Computed values

According to DFT-r2SCAN, monoclinic Pt2PdTe4 (C2/m, no. 12) has a n(Pd 4d) per atom summed over filled states of 9.3, an EF-referenced center of mass of the occupied Pd 4d partial DOS of -3.05 eV, a n(Pt 5d) per atom summed over filled states of 8.8, an EF-referenced center of mass of the occupied Pt 5d partial DOS of -4.05 eV, a n(Te 5s) per atom summed over filled states of 1.9 and an EF-referenced center of mass of the occupied Te 5s partial DOS of -12.09 eV.

At the r2SCAN+rVV10 level, trigonal CdCl2 (P-3m1, no. 164) shows a n(Cd 4d) per atom summed over filled states of 10, a band center ε_4d − E_VBM of occupied Cd states of -6.32 eV, a n(Cl 3p) per atom summed over filled states of 5.6 and a band center ε_3p − E_VBM of occupied Cl states of -1.32 eV.

At the DFT-r2SCAN level, monoclinic ZnAg2 (C2/m, no. 12) shows a n(Ag 4d) per atom summed over filled states of 9.9, an EF-referenced center of mass of the occupied Ag 4d partial DOS of -5.02 eV, a n(Zn 3d) per atom summed over filled states of 10 and an EF-referenced center of mass of the occupied Zn 3d partial DOS of -7.80 eV.

At the r2SCAN+U level, monoclinic MnCuAgCl6 (C2/c, no. 15) shows a n(Cl 3p) per atom summed over filled states of 5.5 and an EF-referenced center of mass of the occupied Cl 3p partial DOS of -2.86 eV.

At the DFT-r2SCAN level, monoclinic IrCrSe4 (P21/c, no. 14) shows a n(Cr 3d) per atom summed over filled states of 4.9, an EF-referenced center of mass of the occupied Cr 3d partial DOS of -2.87 eV, a n(Ir 5d) per atom summed over filled states of 7.7, an EF-referenced center of mass of the occupied Ir 5d partial DOS of -3.66 eV, a n(Se 4p) per atom summed over filled states of 4.3 and an EF-referenced center of mass of the occupied Se 4p partial DOS of -4.45 eV.

At the DFT-r2SCAN level, hexagonal In3Ru2Sc3 (P-62m, no. 189) shows a n(In 5p) per atom summed over filled states of 2.2 and an EF-referenced center of mass of the occupied In 5p partial DOS of -2.76 eV.

According to DFT-r2SCAN, tetragonal SnGaMg2 (P4/mmm, no. 123) has a n(Sn 5p) per atom summed over filled states of 3.4 and an EF-referenced center of mass of the occupied Sn 5p partial DOS of -3.02 eV.

At the DFT-r2SCAN level, Zr5AlSb2 (I4/mcm) shows a n(Zr 4d) per atom summed over filled states of 3.2, an EF-referenced center of mass of the occupied Zr 4d partial DOS of -1.68 eV, a n(Al 3p) per atom summed over filled states of 2.4, an EF-referenced center of mass of the occupied Al 3p partial DOS of -2.32 eV, a n(Sb 5s) per atom summed over filled states of 1.5 and an EF-referenced center of mass of the occupied Sb 5s partial DOS of -10.24 eV.

According to DFT-r2SCAN, triclinic Nb2Sr4O9 (P-1, no. 2) has a n(Nb 4d) per atom summed over filled states of 2.6, a band center ε_4d − E_VBM of occupied Nb states of -4.02 eV, a n(O 2p) per atom summed over filled states of 5.1 and a band center ε_2p − E_VBM of occupied O states of -2.46 eV.

At the DFT-r2SCAN level, tetragonal RuMn3Y2Ge4 (P-4m2, no. 115) shows a n(Ge 4s) per atom summed over filled states of 1.4, an EF-referenced center of mass of the occupied Ge 4s partial DOS of -9.63 eV, a n(Ge 4p) per atom summed over filled states of 3.2 and an EF-referenced center of mass of the occupied Ge 4p partial DOS of -3.61 eV.

At the r2SCAN+rVV10 level, TaCl4F (I-4) shows a n(Ta 5d) per atom summed over filled states of 2.6, a band center ε_5d − E_VBM of occupied Ta states of -2.88 eV, a n(Cl 3p) per atom summed over filled states of 5.3, a band center ε_3p − E_VBM of occupied Cl states of -1.41 eV, a n(F 2p) per atom summed over filled states of 5.5 and a band center ε_2p − E_VBM of occupied F states of -4.72 eV.

At the DFT-r2SCAN level, monoclinic Cr3Na2Te2Se4 (C2/m, no. 12) shows a n(Se 4p) per atom summed over filled states of 4.7 and an EF-referenced center of mass of the occupied Se 4p partial DOS of -2.70 eV.

According to r2SCAN+U, rhombohedral CeAg2TlBr6 (R3, no. 146) has a n(Tl 6s) per atom summed over filled states of 2.0, a band center ε_6s − E_VBM of occupied Tl states of -3.94 eV, a n(Tl 6p) per atom summed over filled states of 0.8, a n(Ag 4d) per atom summed over filled states of 9.9, a band center ε_4d − E_VBM of occupied Ag states of -2.30 eV and a n(Ce 5d) per atom summed over filled states of 1.6.

According to DFT-r2SCAN, orthorhombic InLa2NaS5 (Cmc21, no. 36) has a n(S 3p) per atom summed over filled states of 4.8 and a band center ε_3p − E_VBM of occupied S states of -1.92 eV.

According to DFT-r2SCAN, hexagonal Ga4ScLa (P6/mmm, no. 191) has a n(La 5d) per atom summed over filled states of 2.3, an EF-referenced center of mass of the occupied La 5d partial DOS of -2.02 eV, a n(La 4f) per atom summed over filled states of 0.1, an EF-referenced center of mass of the occupied La 4f partial DOS of -1.61 eV, a n(Sc 3d) per atom summed over filled states of 1.9 and an EF-referenced center of mass of the occupied Sc 3d partial DOS of -2.03 eV.

At the DFT-r2SCAN level, Cs3SrAs2O6 (P-3m1) shows a n(Cs 5p) per atom summed over filled states of 5.9, an EF-referenced center of mass of the occupied Cs 5p partial DOS of -7.80 eV, a n(As 4s) per atom summed over filled states of 1.0, an EF-referenced center of mass of the occupied As 4s partial DOS of -7.70 eV, a n(As 4p) per atom summed over filled states of 1.8 and an EF-referenced center of mass of the occupied As 4p partial DOS of -4.05 eV.

At the DFT-r2SCAN level, monoclinic Zr4Hf2C3Sb3 (C2/c, no. 15) shows a n(Hf 5d) per atom summed over filled states of 3.0, a n(Zr 4d) per atom summed over filled states of 3.0, a n(C 2p) per atom summed over filled states of 3.3, an EF-referenced center of mass of the occupied C 2p partial DOS of -3.45 eV, a n(Sb 5s) per atom summed over filled states of 1.6 and an EF-referenced center of mass of the occupied Sb 5s partial DOS of -9.92 eV.

According to DFT-r2SCAN, FrPO2N2H4 (P43212) has a n(P 3p) per atom summed over filled states of 1.3, a band center ε_3p − E_VBM of occupied P states of -5.32 eV, a n(O 2p) per atom summed over filled states of 5.1, a band center ε_2p − E_VBM of occupied O states of -2.01 eV, a n(N 2p) per atom summed over filled states of 4.4 and a band center ε_2p − E_VBM of occupied N states of -4.22 eV.

According to r2SCAN+rVV10, rhombohedral Ba8NSe3S3 (R-3m, no. 166) has a n(Ba 5p) per atom summed over filled states of 6.0, an EF-referenced center of mass of the occupied Ba 5p partial DOS of -14.16 eV, a n(N 2p) per atom summed over filled states of 4.7, an EF-referenced center of mass of the occupied N 2p partial DOS of -1.67 eV, a n(Se 4p) per atom summed over filled states of 5.3 and an EF-referenced center of mass of the occupied Se 4p partial DOS of -3.21 eV.

According to DFT-r2SCAN, LaRhPtSb2 (P4/nmm) has a n(Rh 4d) per atom summed over filled states of 8.4, an EF-referenced center of mass of the occupied Rh 4d partial DOS of -2.60 eV, a n(Sb 5s) per atom summed over filled states of 1.6, an EF-referenced center of mass of the occupied Sb 5s partial DOS of -10.11 eV, a n(Sb 5p) per atom summed over filled states of 3.3 and an EF-referenced center of mass of the occupied Sb 5p partial DOS of -4.03 eV.

According to r2SCAN+rVV10, triclinic C22H22CoN8O6S2 (P-1, no. 2) has a n(N 2p) per atom summed over filled states of 3.6, a band center ε_2p − E_VBM of occupied N states of -6.15 eV, a n(H 1s) per atom summed over filled states of 0.6, a band center ε_1s − E_VBM of occupied H states of -7.71 eV, a n(S 3p) per atom summed over filled states of 1.3 and a band center ε_3p − E_VBM of occupied S states of -7.79 eV.

According to DFT-r2SCAN, ScHfRh2 (P4/mmm) has a n(Sc 3d) per atom summed over filled states of 1.7, an EF-referenced center of mass of the occupied Sc 3d partial DOS of -2.81 eV, a n(Hf 5d) per atom summed over filled states of 2.9, an EF-referenced center of mass of the occupied Hf 5d partial DOS of -3.44 eV, a n(Rh 4d) per atom summed over filled states of 8.4 and an EF-referenced center of mass of the occupied Rh 4d partial DOS of -3.29 eV.

At the DFT-r2SCAN level, rhombohedral In2Au4ScLa (R-3m, no. 166) shows a n(La 5d) per atom summed over filled states of 2.3, an EF-referenced center of mass of the occupied La 5d partial DOS of -2.60 eV, a n(La 4f) per atom summed over filled states of 0.2, an EF-referenced center of mass of the occupied La 4f partial DOS of -2.33 eV, a n(Sc 3d) per atom summed over filled states of 1.9 and an EF-referenced center of mass of the occupied Sc 3d partial DOS of -2.72 eV.

At the r2SCAN+U level, monoclinic CeO2H2F (P21/m, no. 11) shows a n(H 1s) per atom summed over filled states of 0.3, a band center ε_1s − E_VBM of occupied H states of -7.79 eV, a n(F 2p) per atom summed over filled states of 5.5 and a band center ε_2p − E_VBM of occupied F states of -5.78 eV.